DFT results

compound & case & theory & Hf-O Wiberg bond order (bond to the leaving group) & IAO net charge q(Hf) of the central atom [e] & charge of the departing O atom in the intrinsic atomic orbital basis [e] \\
\hline
third intermediate in the aqueous cleavage of the Hf-O bond of Hf(OH)3-OTi(OH)3 (a cluster model of doped or mixed HfO2) by H2O2 (keeping its O-O bond) & 3 further explicit waters, etchant at 1 mol/L, a path on which the metal first binds the new group; at this point: with the bond whole and a new group other than water on the metal & ωB97M-V/SMD//B3LYP-D4 & 0.42 & 1.70 & -0.81 \\
fourth transition state in the aqueous cleavage of the Hf-O bond of HfF3-OHf(OH)3 (a cluster model of HfO2) by H2O2 (keeping its O-O bond) & 3 further explicit waters, etchant at 1 mol/L, a path on which the metal first binds the new group; at this point: Hf-O breaks & ωB97M-V/SMD//B3LYP-D4 & 0.10 & 1.87 & -0.82 \\